Simulation summary

Calculations on the complex formed by Ga replacing Si and N replacing O (Ga<sub>Si</sub>–N<sub>O</sub>) in α-quartz silicon dioxide (charge 0, spin 1, about C1 symmetry, nucleus: O with 2 Si at 1.59 to 1.63 Å, 2.7 Å from the atom with the most spin) with r²SCAN on HSE06 geometries (remark: in a test radical the isotropic part was over 25% off the all-electron value) yield an isotropic ¹⁷O HFCC of -3.59 MHz and an axial component of the ¹⁷O hyperfine tensor, (A∥ − A<sub>iso</sub>)/2 of -1.37 MHz.

With PBEsol on HSE06 geometries, we obtain for Si on Hf's site next to interstitial O in monoclinic HfO2 in P21/c (charge +1, spin 1/2, about C1 symmetry, nucleus: O with 1 O at 1.32 Å and 2 Hf at 2.20 to 2.53 Å, 1.32 Å from the atom with the most spin) an isotropic ¹⁷O HFCC of -11.5 MHz, an axial component of the ¹⁷O hyperfine tensor, (A∥ − A<sub>iso</sub>)/2 of -51.9 MHz, an electric quadrupole interaction constant eQV_zz/h of O-17 of -14.4 MHz and a net spin within the atom's Voronoi cell of 0.303 electrons.